DFT results

tetragonal CuInSe$_{4}$Si (No. 82)
functional: r²SCAN and r²SCAN+rVV10
remark: signs depend on the cell's orientation
purely electronic Pockels coefficient r51: -3.47 pm/V
purely electronic Pockels coefficient r41: -1.83 pm/V
purely electronic Pockels coefficient r13: -3.42 pm/V
purely electronic Pockels coefficient r63: -1.81 pm/V

orthorhombic BZBP (No. 31)
functional: r²SCAN
remark: signs depend on the cell's orientation
purely electronic Pockels coefficient r51: -0.50 pm/V
purely electronic Pockels coefficient r13: -0.48 pm/V
purely electronic Pockels coefficient r42: 0.21 pm/V
purely electronic Pockels coefficient r33: 0.24 pm/V
purely electronic Pockels coefficient r23: 0.20 pm/V

Cu2MoSe4 (I-42m)
functional: r²SCAN and r²SCAN+rVV10
remark: signs depend on the cell's orientation
purely electronic Pockels coefficient r41: -4.79 pm/V
purely electronic Pockels coefficient r63: -3.60 pm/V

antarcticite (CaCl$_{2}$·6H$_{2}$O)
functional: r²SCAN and r²SCAN+rVV10
remark: signs depend on the cell's orientation
purely electronic Pockels coefficient r41: 0.00 pm/V
purely electronic Pockels coefficient r11: -0.11 pm/V